Calculated properties

Ga$_{7}$AuLa$_{2}$ (space group #115) | DFT-r2SCAN | magnitude of the Au quadrupole coupling constant 239 MHz | highest ν$_{NQR}$(Au) 119 MHz
Sn$_{2}$Pt$_{9}$Cr (space group #123) | DFT-r2SCAN | V$_{zz}$(Cr) -0.79 ×10²¹ V/m² | magnitude of the Cr quadrupole coupling constant 2.88 MHz | highest ν$_{NQR}$(Cr) 1.44 MHz
La$_{2}$Li$_{2}$Si$_{3}$ (space group #63), electron carriers | r2SCAN+SOC (remark: The undoped crystal's own electrons and holes change the coefficient by 10 μV/K or more up to 10²⁰ per cm³ at 300 K, up to 10²¹ at 600 K and up to 10²¹ at 900 K, and the second set's often at heavier doping and lower temperature too. Those values hang on the overlap, and on giving electrons and holes the same relaxation time. r2SCAN can close a real gap) | (PF/τ)_max (300 K) 6.7 ×10¹⁰ W/(m K² s)
CuGaTe4Cl4 (space group P21/c) | r2SCAN+rVV10 shifted to the HSE06 gap | direct optical absorption coefficient α at λ = 589 nm 9.7 per μm
MgPdAu (space group P63/mmc), 197Au Mössbauer spectrum | DFT-r2SCAN | electric quadrupole splitting at the gold nucleus 1.38 mm/s | V$_{zz}$(Au) 13.0 ×10²¹ V/m² | EFG asymmetry parameter η at the Au site 0.00
Zn$_{2}$Co$_{12}$P$_{7}$ (space group #174) | r2SCAN+SOC | anisotropy constant K -0.18 MJ/m³ | magnetic anisotropy energy (MAE) -0.086 meV per magnetic atom
CrAs$_{2}$F (space group #2) | DFT-r2SCAN | average partial charge on chromium by Bader partitioning 1.34 e | average partial charge on arsenic by Bader partitioning -0.28 e | average partial charge on fluorine by Bader partitioning -0.78 e
Rb3Tl3HgCl8 (space group R-3m) | r2SCAN+rVV10 | V$_{zz}$(Hg) -0.76 ×10²¹ V/m² | EFG asymmetry parameter η at the Hg site 0.00 | magnitude of the Hg quadrupole coupling constant 7.16 MHz | highest ν$_{NQR}$(Hg) 3.58 MHz